Within HSE06 hybrid DFT, the W-vacancy pair (W_Hf–V_Zr) in HfZrO4 (hafnium zirconium oxide) (space group Pc) (ordered alloy, lowest-energy configuration for each charge state) (remark: the supercell may bias an open shell's anisotropy; not checked against measurements) is found to have a lowest principal value of the elastic dipole tensor for q = -3, EF = E_VBM (positive = expansive) of 1.4 eV, an elastic dipole P_mid (intermediate eigenvalue, positive for outward expansion of the crystal), charge -3, EF = VBM of 10.7 eV and a highest principal component of the elastic dipole tensor, P_max (charge state -3, Fermi level at the valence band maximum, positive for expansion of the host) of 12.6 eV. N in an interstitial position in rutile GeO2 (ground-state configuration along the migration path) was studied in r2SCAN meta-GGA (remark: not checked against measurements), where its lowest principal value of the elastic dipole tensor for q = -1, EF = E_VBM (positive = expansive) equals 10.0 eV, its elastic dipole P_mid (intermediate eigenvalue, positive for outward expansion of the crystal), charge -1, EF = VBM equals 15.8 eV and its highest principal component of the elastic dipole tensor, P_max (charge state -1, Fermi level at the valence band maximum, positive for expansion of the host) equals 35.6 eV. Within DD-r²SCAN, the Hf-Zn pair (Hf_In–Zn_Ga) in InGaZnO4 (indium gallium zinc oxide) (space group P2/m) (ordered cation distribution, stable (not metastable) configuration for each charge state) (remark: the supercell may bias an open shell's anisotropy; not checked against measurements) is found to have a lowest principal value of the elastic dipole tensor for q = +1, EF = E_VBM (positive = expansive) of 1.5 eV, an elastic dipole P_mid (intermediate eigenvalue, positive for outward expansion of the crystal), charge +1, EF = VBM of 3.5 eV and a highest principal component of the elastic dipole tensor, P_max (charge state +1, Fermi level at the valence band maximum, positive for expansion of the host) of 8.2 eV. Zr replacing Mo in tetragonal MoSi2 was studied in DFT (PBEsol) (remark: not checked against measurements), where its P_min, lowest principal value of the elastic dipole tensor Pij (P > 0 for expansion) equals 8.3 eV, its median of the three elastic dipole tensor eigenvalues (positive when the crystal tends to expand) equals 8.3 eV and its elastic dipole tensor, max. principal value (> 0 for expansion) equals 16.3 eV. Within DFT (PBEsol), Zr in an interstitial position in baddeleyite-type HfO2 (ground-state configuration along the migration path) (remark: a rival form or path lies close; not checked against measurements) is found to have a lowest principal value of the elastic dipole tensor for q = +4, EF = E_VBM (positive = expansive) of 13.1 eV, an elastic dipole P_mid (intermediate eigenvalue, positive for outward expansion of the crystal), charge +4, EF = VBM of 24.3 eV and a highest principal component of the elastic dipole tensor, P_max (charge state +4, Fermi level at the valence band maximum, positive for expansion of the host) of 33.6 eV. The O-Si pair (O_N–Si_N) in β-Si3N4 (most stable configuration of each charge state) was studied in DD-r²SCAN (remark: the supercell may bias an open shell's anisotropy; not checked against measurements), where its lowest principal value of the elastic dipole tensor for q = -1, EF = E_VBM (positive = expansive) equals 11.7 eV, its elastic dipole P_mid (intermediate eigenvalue, positive for outward expansion of the crystal), charge -1, EF = VBM equals 25.2 eV and its highest principal component of the elastic dipole tensor, P_max (charge state -1, Fermi level at the valence band maximum, positive for expansion of the host) equals 48.9 eV. Within HSE06 hybrid DFT, Be replacing Ga in beta-Ga2O3 (space group C2/m) (most stable configuration of each charge state) (remark: the supercell may bias an open shell's anisotropy; not checked against measurements) is found to have an algebraically smallest eigenvalue of Pij, the elastic dipole tensor, in the 0 charge state (positive if the crystal expands) of -9.5 eV, a median of the three elastic dipole tensor eigenvalues for the defect with charge 0 (positive when the crystal tends to expand) of -7.6 eV and a largest eigenvalue of the defect force-dipole tensor at charge 0 (positive when the defect expands the lattice) of -4.3 eV. Within r2SCAN meta-GGA, a vacancy of Al next to a vacancy of O in alpha-Al2O3 (space group R-3c) (in its lowest form at each charge) (remark: the supercell may bias an open shell's anisotropy; not checked against measurements) is found to have a lowest principal value of the elastic dipole tensor for q = +1, EF = E_VBM (positive = expansive) of 0.3 eV, an elastic dipole P_mid (intermediate eigenvalue, positive for outward expansion of the crystal), charge +1, EF = VBM of 5.1 eV and a highest principal component of the elastic dipole tensor, P_max (charge state +1, Fermi level at the valence band maximum, positive for expansion of the host) of 11.4 eV. Within r2SCAN meta-GGA, interstitial Cl in 4H-SiC (space group P63mc) (in the lowest form on its migration path) (remark: not checked against measurements) is found to have a lowest principal value of the elastic dipole tensor for q = +1, EF = E_VBM (positive = expansive) of 11.7 eV, an elastic dipole P_mid (intermediate eigenvalue, positive for outward expansion of the crystal), charge +1, EF = VBM of 16.9 eV and a highest principal component of the elastic dipole tensor, P_max (charge state +1, Fermi level at the valence band maximum, positive for expansion of the host) of 43.3 eV. C on Si's site next to F on O's site in alpha-quartz SiO2 (space group P3221) (in its lowest form at each charge) was studied in r2SCAN meta-GGA (remark: depends on the cell's size; not checked against measurements), where its lowest principal value of the elastic dipole tensor for q = -1, EF = E_VBM (positive = expansive) equals -16.4 eV, its elastic dipole P_mid (intermediate eigenvalue, positive for outward expansion of the crystal), charge -1, EF = VBM equals -5.9 eV and its highest principal component of the elastic dipole tensor, P_max (charge state -1, Fermi level at the valence band maximum, positive for expansion of the host) equals 1.6 eV. Within HSE06 hybrid DFT, Sb in an interstitial position in zincblende SiGe (space group F-43m) (ordered phase of the alloy, lowest-energy point on the hopping path) (remark: a rival form or path lies close; not checked against measurements) is found to have a lowest principal value of the elastic dipole tensor for q = -1, EF = E_VBM (positive = expansive) of 5.0 eV, an elastic dipole P_mid (intermediate eigenvalue, positive for outward expansion of the crystal), charge -1, EF = VBM of 6.1 eV and a highest principal component of the elastic dipole tensor, P_max (charge state -1, Fermi level at the valence band maximum, positive for expansion of the host) of 29.8 eV. Mn replacing Ta in WC-type TaN was studied in RPBE (remark: not checked against measurements), where its P_min, lowest principal value of the elastic dipole tensor Pij (P > 0 for expansion) equals -9.0 eV, its median of the three elastic dipole tensor eigenvalues (positive when the crystal tends to expand) equals -3.0 eV and its elastic dipole tensor, max. principal value (> 0 for expansion) equals -3.0 eV. A substitutional Zn atom in diamond (C) (most stable configuration of each charge state) was studied in HSE06 hybrid DFT (remark: the spin is unsure), where its algebraically smallest eigenvalue of Pij, the elastic dipole tensor, in the 0 charge state (positive if the crystal expands) equals 25.0 eV, its median of the three elastic dipole tensor eigenvalues for the defect with charge 0 (positive when the crystal tends to expand) equals 25.3 eV and its largest eigenvalue of the defect force-dipole tensor at charge 0 (positive when the defect expands the lattice) equals 37.5 eV. Within DD-r²SCAN, the O-vacancy pair (O_F–V_Ca) in CaF2 (calcium fluoride) (space group Fm-3m) (most stable configuration of each charge state) (remark: the supercell may bias an open shell's anisotropy; not checked against measurements) is found to have a lowest principal value of the elastic dipole tensor for q = -2, EF = E_VBM (positive = expansive) of 11.3 eV, an elastic dipole P_mid (intermediate eigenvalue, positive for outward expansion of the crystal), charge -2, EF = VBM of 11.6 eV and a highest principal component of the elastic dipole tensor, P_max (charge state -2, Fermi level at the valence band maximum, positive for expansion of the host) of 11.6 eV. Within r2SCAN meta-GGA, the N-N pair (N_Si–N_i) in Si (most stable configuration of each charge state) is found to have an algebraically smallest eigenvalue of Pij, the elastic dipole tensor, in the 0 charge state (positive if the crystal expands) of -21.9 eV, a median of the three elastic dipole tensor eigenvalues for the defect with charge 0 (positive when the crystal tends to expand) of -9.0 eV and a largest eigenvalue of the defect force-dipole tensor at charge 0 (positive when the defect expands the lattice) of -4.9 eV. Within r2SCAN meta-GGA, Zn replacing Ni in MnP-type NiSi (remark: not checked against measurements) is found to have a P_min, lowest principal value of the elastic dipole tensor Pij (P > 0 for expansion) of 4.4 eV, a median of the three elastic dipole tensor eigenvalues (positive when the crystal tends to expand) of 7.3 eV and an elastic dipole tensor, max. principal value (> 0 for expansion) of 8.6 eV. Within r2SCAN meta-GGA, Si on Al's site next to Si on Al's site in wurtzite AlN (space group P63mc) (in its lowest form at each charge) (remark: the pair may not be bound; not checked against measurements) is found to have a lowest principal value of the elastic dipole tensor for q = +2, EF = E_VBM (positive = expansive) of -15.0 eV, an elastic dipole P_mid (intermediate eigenvalue, positive for outward expansion of the crystal), charge +2, EF = VBM of -14.8 eV and a highest principal component of the elastic dipole tensor, P_max (charge state +2, Fermi level at the valence band maximum, positive for expansion of the host) of 4.5 eV. Within HSE06 hybrid DFT, N on O's site next to a vacancy of O in wurtzite ZnO (space group P63mc) (in the lowest form on its migration path) (remark: a rival form or path lies close; not checked against measurements) is found to have a lowest principal value of the elastic dipole tensor for q = +1, EF = E_VBM (positive = expansive) of 9.5 eV, an elastic dipole P_mid (intermediate eigenvalue, positive for outward expansion of the crystal), charge +1, EF = VBM of 12.0 eV and a highest principal component of the elastic dipole tensor, P_max (charge state +1, Fermi level at the valence band maximum, positive for expansion of the host) of 12.9 eV. O on N's site next to a vacancy of N in wurtzite GaN (space group P63mc) (in its lowest form at each charge) was studied in r2SCAN meta-GGA (remark: the pair may not be bound; not checked against measurements), where its lowest principal value of the elastic dipole tensor for q = +2, EF = E_VBM (positive = expansive) equals -3.1 eV, its elastic dipole P_mid (intermediate eigenvalue, positive for outward expansion of the crystal), charge +2, EF = VBM equals 2.0 eV and its highest principal component of the elastic dipole tensor, P_max (charge state +2, Fermi level at the valence band maximum, positive for expansion of the host) equals 4.2 eV. Within HSE06 hybrid DFT, the O-vacancy pair (O_P–V_Ga) in GaP (gallium phosphide) (most stable configuration of each charge state) (remark: not checked against measurements) is found to have an algebraically smallest eigenvalue of Pij, the elastic dipole tensor, in the 0 charge state (positive if the crystal expands) of -16.6 eV, a median of the three elastic dipole tensor eigenvalues for the defect with charge 0 (positive when the crystal tends to expand) of -16.6 eV and a largest eigenvalue of the defect force-dipole tensor at charge 0 (positive when the defect expands the lattice) of -0.7 eV. Interstitial Sn in hexagonal La2O3 (space group P-3m1) (in the lowest form on its migration path) was studied in HSE06 hybrid DFT (remark: a rival form or path lies close; not checked against measurements), where its lowest principal value of the elastic dipole tensor for q = +4, EF = E_VBM (positive = expansive) equals 13.0 eV, its elastic dipole P_mid (intermediate eigenvalue, positive for outward expansion of the crystal), charge +4, EF = VBM equals 13.0 eV and its highest principal component of the elastic dipole tensor, P_max (charge state +4, Fermi level at the valence band maximum, positive for expansion of the host) equals 34.4 eV. Ti on Ga's site in CuAu-I ordered InGaAs2 (space group P-4m2) (an ordered alloy, in its lowest form at each charge) was studied in HSE06 hybrid DFT (remark: not checked against measurements), where its lowest principal value of the elastic dipole tensor for q = +1, EF = E_VBM (positive = expansive) equals -0.9 eV, its elastic dipole P_mid (intermediate eigenvalue, positive for outward expansion of the crystal), charge +1, EF = VBM equals 2.9 eV and its highest principal component of the elastic dipole tensor, P_max (charge state +1, Fermi level at the valence band maximum, positive for expansion of the host) equals 2.9 eV. Within HSE06 hybrid DFT, the Al-H pair (Al_Y–H_i) in cubic Y2O3 (most stable configuration of each charge state) (remark: not checked against measurements) is found to have a lowest principal value of the elastic dipole tensor for q = +1, EF = E_VBM (positive = expansive) of -10.6 eV, an elastic dipole P_mid (intermediate eigenvalue, positive for outward expansion of the crystal), charge +1, EF = VBM of -8.9 eV and a highest principal component of the elastic dipole tensor, P_max (charge state +1, Fermi level at the valence band maximum, positive for expansion of the host) of -1.1 eV. Si on In's site next to a vacancy of In in bixbyite In2O3 (space group Ia-3) (in its lowest form at each charge) was studied in HSE06 hybrid DFT (remark: not checked against measurements), where its lowest principal value of the elastic dipole tensor for q = -2, EF = E_VBM (positive = expansive) equals -8.7 eV, its elastic dipole P_mid (intermediate eigenvalue, positive for outward expansion of the crystal), charge -2, EF = VBM equals 1.8 eV and its highest principal component of the elastic dipole tensor, P_max (charge state -2, Fermi level at the valence band maximum, positive for expansion of the host) equals 12.7 eV.